Computed values

## otherwise H-passivated Si(001)-(2×1) surface, band of the umbrella of SiH3 bonded to Si (one mode per cell) at the reacting site after the step Si2H6(g) → SiH3* + SiH3* (at the two atoms of one dimer (bare Si and bare C)), cell area 2.4 nm²
rev-vdW-DF2 results
remark: the product may have lower forms
harmonic frequency ω: 831 1/cm

## hydroxylated (101) face of α-cristobalite SiO2 with 4.9 OH nm⁻² present as single silanols, band of the Mo-Cl stretch of Cl bonded to Mo (mixed with the skeletal bend at Mo bonded to Cl and three O; one mode per cell) at the reacting site after the step O-SiMe3* + MoO2Cl2 → O-MoO2Cl* + SiMe3Cl (earlier: SiMe3(NMe2) binds at O-H and loses NMe2 as HNMe2), cell area 1.6 nm²
PBEsol results
remark: such values missed their lab check in r2SCAN+rVV10; the product may have lower forms; less sure, as it couples to atoms that were held
harmonic frequency ω: 428 1/cm

## zinc-blende InP, defect pair of H in an interstitial position and Si substituting for In, charge 0, C3v symmetry, local vibrational mode: the 3rd highest of 7, 2-fold degenerate
PBEsol at r²SCAN's lattice results
vibrational wavenumber in the harmonic approximation using a cell with 64 sites and a single k point: 417 1/cm

## (-111)-oriented monoclinic HfO2 with a bare surface, band of the Si-O stretch of O bonded to two Hf and Si (mixed with the symmetric N-C stretch of CH3 bonded to N; one mode per cell) at the reacting site after the step SiMe2(NMe2)2 → SiMe2(NMe2)* + NMe2*, cell area 1.3 nm²
PBEsol results
remark: such values missed their lab check in r2SCAN+rVV10; the product may have lower forms
harmonic frequency ω: 951 1/cm